AgAuCu3In (P-3m1), P-3m1 order with 100% unlike pairs | PET-OMat-S (machine-learned potential) | formation energy 0.00 eV per atom